Computed values

Compound & Space group & Functional & Result \\
\hline
Pd6Sb2P & P-62m & DFT (r2SCAN) & ρλ figure of merit along the worst transport axis 13.2 ×10⁻¹⁶ Ω m² \\
ZrMnAs & Pnma & DFT (r2SCAN) & ρλ figure of merit along the worst transport axis 26.1 ×10⁻¹⁶ Ω m² \\
Gd1 Ir1 Os1 Si2 & I$\bar{4}$m2 & DFT (r2SCAN) & ρλ figure of merit along the worst transport axis 22.7 ×10⁻¹⁶ Ω m² \\
Nb3NiAl3Ge2 & P-62m & DFT (r2SCAN) & ρλ figure of merit along the worst transport axis 45.6 ×10⁻¹⁶ Ω m² \\
Ga1 Pt4 Si3 Sr2 & P$\bar{4}$m2 & DFT (r2SCAN) & ρλ figure of merit along the worst transport axis 31.6 ×10⁻¹⁶ Ω m² \\
Al1 Ga8 Zn6 & P$\bar{3}$1m & DFT (r2SCAN) & ρλ figure of merit along the worst transport axis 10.5 ×10⁻¹⁶ Ω m² \\
Ge1 Nb1 Rh5 & P4/mmm & DFT (r2SCAN) & ρλ figure of merit along the worst transport axis 12.6 ×10⁻¹⁶ Ω m² \\
B6 Ca3 Ir8 & Fmmm & DFT (r2SCAN) & ρλ figure of merit along the worst transport axis 32.7 ×10⁻¹⁶ Ω m² \\
Ag1 Ni2 Sc3 & P4/mmm & DFT (r2SCAN) & ρλ figure of merit along the worst transport axis 12.3 ×10⁻¹⁶ Ω m² \\
Ba5 In1 Pt2 & Immm & DFT (r2SCAN) & ρλ figure of merit along the worst transport axis 34.6 ×10⁻¹⁶ Ω m² \\
Ag3GaAl4 & Pmn21 & DFT (r2SCAN) & ρλ figure of merit along the worst transport axis 16.0 ×10⁻¹⁶ Ω m² \\
Co2 La3 Ni7 & R$\bar{3}$m & DFT (r2SCAN) & ρλ figure of merit along the worst transport axis 52.7 ×10⁻¹⁶ Ω m² \\
Ir1 Mn1 Rh1 W1 & Pmmm & DFT (r2SCAN) & ρλ figure of merit along the worst transport axis 8.91 ×10⁻¹⁶ Ω m²; degree of transport spin polarisation -34 % \\
Ba2Ge3 & Cmcm & DFT (r2SCAN) & ρλ figure of merit along the worst transport axis 145 ×10⁻¹⁶ Ω m² \\
Mo1 Ti2 & I4/mmm & DFT (r2SCAN) & ρλ figure of merit along the worst transport axis 14.5 ×10⁻¹⁶ Ω m²; degree of transport spin polarisation 18 % \\
Cr3 Hf2 W1 & R$\bar{3}$m & DFT (r2SCAN) & ρλ figure of merit along the worst transport axis 17.7 ×10⁻¹⁶ Ω m²; degree of transport spin polarisation 4 % \\
Hf1 Ir1 Pd2 & P4/mmm & DFT (r2SCAN) & ρλ figure of merit along the worst transport axis 14.6 ×10⁻¹⁶ Ω m² \\
Au2 La4 Pt5 & P2/m & DFT (r2SCAN) & ρλ figure of merit along the worst transport axis 27.8 ×10⁻¹⁶ Ω m² \\
Ba2 O6 Pa1 Pd1 & P4/mmm & DFT (r2SCAN) & ρλ figure of merit along the worst transport axis 508 ×10⁻¹⁶ Ω m² \\
As2 S1 Sc5 & Pnma & DFT (r2SCAN) & ρλ figure of merit along the worst transport axis 45.8 ×10⁻¹⁶ Ω m² \\
BaMgIrZn2 & P4/mmm & DFT (r2SCAN) & ρλ figure of merit along the worst transport axis 17.2 ×10⁻¹⁶ Ω m² \\
C2 Co1 La1 & Amm2 & DFT (r2SCAN) & ρλ figure of merit along the worst transport axis 49.7 ×10⁻¹⁶ Ω m² \\
RuS (ruthenium monosulfide) & P4/nmm & r²SCAN+rVV10 & ρλ figure of merit along the worst transport axis 97.2 ×10⁻¹⁶ Ω m² \\
Al3 Mg1 Zn3 & P6$_{3}$/m & DFT (r2SCAN) & ρλ figure of merit along the worst transport axis 10.0 ×10⁻¹⁶ Ω m² \\